{"formula": "Ba₃HfTi₂O₉", "sg": "#123", "xc": "DFT-PBEsol", "ΔE_f [eV atom⁻¹]": -3.33}
{"formula": "RuPbS₄", "sg": "#65", "xc": "PET-OMat-S (machine-learned potential)", "remark": "without LO-TO splitting", "highest-frequency Γ mode without LO–TO splitting [cm^-1]": 341}